Computed values

## intermetallic Fe<sub>3</sub>PdNi<sub>12</sub> in P4/mmm, #123, +1.5% [001]/[110] shear strain
GGA-PBEsol results
net magnetic moment μ: 1.01 Bohr magnetons per atom

## rubidium sodium silver selenide RbNaAg<sub>2</sub>Se<sub>2</sub> in C2/m, #12
GGA-PBEsol results
remark: without LO-TO splitting
maximum zone-center phonon frequency (no LO-TO splitting): 278 cm⁻¹

## intermetallic FeAu<sub>5</sub>Ag<sub>2</sub> in I4/mmm, #139
GGA-PBEsol results
remark: without LO-TO splitting
maximum zone-center phonon frequency (no LO-TO splitting): 170 cm⁻¹

## Y5AuIn4 in P4/mmm
GGA-PBEsol results
volume per atom: 24.7 Å^3/atom

## intermetallic Zr<sub>2</sub>Ta<sub>2</sub>NbRu in C2/m, #12
WC results
electronic density of states near the Fermi level (within about 0.2 eV): 0.823 states/eV per atom

## ordered Hf<sub>0.75</sub>Zr<sub>0.25</sub>Se<sub>2</sub> in R-3m, #166
r2SCAN+D3(BJ) results
a-axis lattice constant: 7.513 angstrom
lattice constant c: 19.01 angstrom
mass density: 6.744 g/cm³
⟨d<sub>NN</sub>⟩: 2.665 angstrom

## In<sub>4</sub>GaSb<sub>4</sub>As in I-4m2, #119
MACE-MPA-0 (machine-learned potential) results
K<sub>0</sub>: 45 GPa

## aluminum scandium indium nitride Al<sub>3</sub>Sc<sub>2</sub>In<sub>2</sub>N<sub>7</sub> in I4/mmm, #139, under biaxial strain of -0.75% in the (001) plane
GGA-PBEsol results
orientationally averaged effective hole mass (harmonic average): 0.514 m_0
strain energy: 1.496 meV/atom
mean in-plane stress σ<sub>∥</sub> (positive = tensile): -2.917 GPa

## PbHgTe2 in Amm2
vdW-DF2 results
remark: doubtful
avg. Fermi velocity v<sub>F</sub>: 4.141 10⁵ m/s

## lead titanium tin oxide PbTi<sub>2</sub>SnO<sub>6</sub> in Amm2, #38, -0.5% uniaxial strain parallel to [100]
GGA-PBEsol results
remark: doubtful
m<sub>e</sub>*: 1.10 m_0

## calcium aluminum tin oxide CaAl<sub>2</sub>SnO<sub>6</sub> in P-3m1, #164
DFT-LDA results
calculated E<sub>g</sub> (direct): 0.981 eV

## intermetallic V<sub>4</sub>W<sub>3</sub> in I4/mmm, #139, +2.4% [110]/[001] shear strain
PET-OMat-S (machine-learned potential) results
strain energy: 1.027 meV/atom
shear stress component: 0.933 GPa

## Ag4Au5Mn in P2/m
r²SCAN results
remark: not the ground state
Mn-site bond length averaged over the 12 nearest neighbours: 2.859 angstrom

## CaMnAsH in P4/nmm, #129
GGA-PBEsol results
K<sub>0</sub>: 73 GPa

## lead titanium tin oxide Pb<sub>2</sub>TiSnO<sub>6</sub> in Fm-3m, #225
GGA-PBEsol results
calculated bandgap energy: 2.57 eV

## intermetallic UPt<sub>2</sub>In in I4/mmm, #139, (001)-plane biaxial strain: +3%, cell clamped out of plane
HISS results
net magnetic moment μ: 0.00 Bohr magnetons per atom

## intermetallic Cu<sub>7</sub>Al in Fm-3m, #225
r²SCAN results
mass density: 8.317 g/cm³
⟨d<sub>NN</sub>⟩: 2.554 angstrom
a-axis lattice constant: 7.223 angstrom
Cu-site bond length averaged over the 12 nearest neighbours: 2.554 angstrom

## intermetallic LiHfRhPb in F-43m, #216
GGA-PBEsol results
enthalpy of formation: -0.49 eV per atom

## intermetallic CoGaAl in P4<sub>2</sub>/mmc, #131, +3% uniaxial strain parallel to [001]
WC results
calculated bandgap energy: 0.00 eV

## lead tin cadmium selenide Pb<sub>3</sub>SnCd<sub>2</sub>Se<sub>6</sub> in P-3m1, #164
GGA-PBEsol results
calculated bandgap energy: 0.20 eV

## YCuS2 in C2/m
SCAN results
m<sub>e</sub>*: 0.85 m_0

## BaCa<sub>2</sub>Zn<sub>2</sub>CdIn in R3m, #160
GGA-PBEsol results
enthalpy of formation: -0.27 eV per atom

## Sc<sub>2</sub>VAsO<sub>8</sub> in I-4, #82, +2% uniaxial strain parallel to [001]
r²SCAN results
m<sub>e</sub>*: 3.45 m_0

## TaRhCo2 in P4/mmm, -1% biaxial strain in the (100) plane
r²SCAN results
calculated bandgap energy: 0.00 eV

## MoSe2 in P-6m2, at 2 GPa
SOGGA11 results
orientationally averaged effective hole mass (harmonic average): 1.100 m_0
expt.: MoSe2 (phase not stated): hole mass = 0.75 m_e (monolayer, spin-resolved, heavier of two spin-split valence bands)

## yttrium gold oxide YAu<sub>3</sub>O<sub>6</sub> in C2/m, #12
GGA-PBEsol results
enthalpy of formation: -1.09 eV per atom

## Mg4ZnS5 in R-3m
PET-MAD-S 1.6 (machine-learned potential) results
enthalpy of formation: -1.50 eV per atom

## Cd<sub>2</sub>Pb<sub>2</sub>S<sub>2</sub>SeTe in Amm2, #38
GGA-PBEsol results
orientationally averaged effective hole mass (harmonic average): 0.489 m_0

## magnesium zinc oxide MgZn<sub>2</sub>O<sub>3</sub> in P-3m1, #164
MACE-MPA-0 (machine-learned potential) results
enthalpy of formation: -1.90 eV per atom

## iron germanide Fe<sub>5</sub>Ge<sub>2</sub> in Ibam, #72, under biaxial strain of -2% in the (001) plane
GGA-PBEsol results
electronic density of states near the Fermi level (within about 0.4 eV): 0.885 states/eV per atom
spin polarization ratio near the Fermi energy: -5.85 %
maximum local spin moment: 2.331 Bohr magnetons
strain energy: 7.380 meV/atom
mean in-plane stress σ<sub>∥</sub> (positive = tensile): -5.402 GPa

## ordered Zr<sub>0.8</sub>Ti<sub>0.2</sub>Mg in P4/mmm, #123, under biaxial strain of +2% in the (001) plane
TASK results
electronic density of states near the Fermi level (within about 0.2 eV): 0.541 states/eV per atom

## C7H16F3NO3S in P-1, at 1 GPa
HSE06+D3 results
remark: doubtful
orientationally averaged effective hole mass (harmonic average): 8.569 m_0